DFT-PBEsol predicts that the band of the symmetric C-H stretch of CH3 bonded to Al (2 modes per cell) at the reacting site after the step Hf-O-H* + AlMe3 → Hf-O-AlMe2* + CH4 (earlier: HfCl4 binds at O-H and loses Cl as HCl, then H2O replaces the grafted group's Cl with OH, releasing HCl (three times)) on hydroxylated α-cristobalite SiO2(101) (single silanols, 4.9 OH/nm²) (A_cell = 1.6 nm²) (remark: not checked against measurements; the product may have lower forms; rough, from few k-points) has an infrared intensity (per cell, summed over both in-plane directions) of 14 km/mol.